First-principles data

GaN with dual cation substitution by Be (16.7%) and Zr (16.7%) in the layered-hexagonal (h-BN-type) phase, layers held planar, zero external stress, random alloy modelled by one Ga32Be8Zr8N48 SQS by r²SCAN+rVV10 => CN_eff(N) 3.3, mean interatomic distance from N to its bonded neighbors 1.915 Å
B3-type GaN with cation-site occupancies of 12.5% Li and 12.5% P, zero external stress, random alloy modelled by one Ga36Li6P6N48 SQS by r²SCAN+rVV10 => CN_eff(N) 3.4, mean interatomic distance from N to its bonded neighbors 1.864 Å
zinc blende AlN with Be on 8.33% of the cation sites and Zr on 8.33% of the cation sites, stress-free, one quasi-random Al40Be4Zr4N48 cell by r²SCAN+rVV10 => CN_eff(N) 3.9, mean interatomic distance from N to its bonded neighbors 1.898 Å
GaN with dual cation substitution by Be (16.7%) and Si (16.7%) in the layered-hexagonal (h-BN-type) phase, layers held planar, zero external stress, random alloy modelled by one Ga32Be8Si8N48 SQS by r²SCAN+rVV10 => CN_eff(N) 3.2, mean interatomic distance from N to its bonded neighbors 1.841 Å
B3-type AlN with cation-site occupancies of 8.33% Ga and 8.33% Lu, zero external stress, random alloy modelled by one Al40Ga4Lu4N48 SQS by r²SCAN+rVV10 => CN_eff(N) 3.9, mean interatomic distance from N to its bonded neighbors 1.912 Å
B3-type GaN with cation-site occupancies of 4.17% Sr and 4.17% Sn, zero external stress, random alloy modelled by one Ga44Sr2Sn2N48 SQS by r²SCAN+rVV10 => CN_eff(N) 3.9, mean interatomic distance from N to its bonded neighbors 1.956 Å
B3-type GaN with cation-site occupancies of 8.33% Li and 8.33% P, zero external stress, random alloy modelled by one Ga40Li4P4N48 SQS by r²SCAN+rVV10 => CN_eff(N) 3.6, mean interatomic distance from N to its bonded neighbors 1.889 Å
GaN with dual cation substitution by Mg (16.7%) and Hf (16.7%) in the layered-hexagonal (h-BN-type) phase, layers held planar, epitaxially strained to the (0001) plane of the wurtzite phase at -2% biaxial strain, single Ga32Mg8Hf8N48 SQS by r²SCAN+rVV10 => CN_eff(N) 3.2, mean interatomic distance from N to its bonded neighbors 1.874 Å
AlN with dual cation substitution by In (12.5%) and Y (12.5%) in the layered-hexagonal (h-BN-type) phase, layers held planar, zero external stress, random alloy modelled by one Al36In6Y6N48 SQS by r²SCAN+rVV10 => CN_eff(N) 4.1, mean interatomic distance from N to its bonded neighbors 1.995 Å
layered hexagonal (held flat) GaN with Zn on 4.17% of the cation sites and Ge on 4.17% of the cation sites, stress-free, one quasi-random Ga44Zn2Ge2N48 cell by r²SCAN+rVV10 => CN_eff(N) 3.5, mean interatomic distance from N to its bonded neighbors 1.934 Å
B3-type GaN with cation-site occupancies of 8.33% Be and 8.33% Zr, zero external stress, random alloy modelled by one Ga40Be4Zr4N48 SQS by r²SCAN+rVV10 => CN_eff(N) 3.9, mean interatomic distance from N to its bonded neighbors 1.942 Å
NaCl-type AlN with 4.17% Li and 8.33% Hf substitution on the cation sublattice, zero external stress, random alloy modelled by one Al42Hf4Li2N48 SQS by r²SCAN+rVV10 => CN_eff(N) 5.8, mean interatomic distance from N to its bonded neighbors 2.042 Å
GaN with dual cation substitution by Zn (16.7%) and Si (16.7%) in the layered-hexagonal (h-BN-type) phase, layers held planar, epitaxially strained to the (0001) plane of the wurtzite phase at -2% biaxial strain, single Ga32Zn8Si8N48 SQS by r²SCAN+rVV10 => CN_eff(N) 3.1, mean interatomic distance from N to its bonded neighbors 1.813 Å
NaCl-type AlN with 4.17% Be and 4.17% Zr substitution on the cation sublattice, zero external stress, random alloy modelled by one Al44Be2Zr2N48 SQS by r²SCAN+rVV10 => CN_eff(N) 5.8, mean interatomic distance from N to its bonded neighbors 2.018 Å
AlN with dual cation substitution by Zn (16.7%) and Si (16.7%) in the layered-hexagonal (h-BN-type) phase, layers held planar, epitaxially strained to the (0001) plane of the wurtzite phase at +3% biaxial strain, single Al32Zn8Si8N48 SQS by r²SCAN+rVV10 => CN_eff(N) 3.7, mean interatomic distance from N to its bonded neighbors 1.867 Å
rocksalt (RS) Al0.67Sc0.33N supercell with substitutional doping of 8.33 Ti per 100 cations and 8.33 C per 100 anions, zero external stress, random alloy modelled by one Al28Sc16Ti4C4N44 SQS by r²SCAN+rVV10 => CN_eff(N) 5.8, mean interatomic distance from N to its bonded neighbors 2.110 Å, CN_eff(C) 5.8, mean interatomic distance from C to its bonded neighbors 2.096 Å